First-principles data

With rev-vdW-DF2//r2SCAN+rVV10, we obtain for Mo(CO)₆ on the 2×1 reconstructed Si(100) surface terminated by one H per dimer atom (molecular adsorbate, areal density 0.85 nm⁻²) (remark: not checked against measurements) an adsorbate binding energy E<sub>b</sub> (more negative = stronger binding) of -0.37 eV.
Calculations on the entrance complex for the MoOF<sub>3</sub> + SiCl<sub>3</sub>F abstraction channel of the gas-phase MoOF<sub>4</sub> + SiCl<sub>3</sub> reaction (calculated as a doublet) with ωB97M-V//ωB97X-D3(BJ) (remark: not checked against measurements) yield a ΔH(298 K) relative to separated reactants of -21.2 kJ mol⁻¹.
Calculations on a defect pair of the H interstitial and Ga replacing Al (H<sub>i</sub>–Ga<sub>Al</sub>) in α-Al<sub>2</sub>O<sub>3</sub> (charge -1, C3 symmetry, local vibrational mode: the highest of 2, mainly a stretch of Ga-H) with RPBE at r2SCAN's lattice (remark: rough, as the stretch pulls hard on its neighbours) yield a harmonic frequency of 2163 cm⁻¹.
Calculations on molybdenum on a scandium site at a coherent twin boundary (CTB) on (111) in Al-Sc compound Al<sub>3</sub>Sc (Pm-3m, No. 221) (mirror-type twin boundary) with r2SCAN (VASP) (remark: not checked against measurements; the reference site may not be converged; no larger than its uncertainty) yield a change in the fault energy per 1% of sites (of the Sc sites, estimated for a dilute random solution) of -0.1 mJ/m².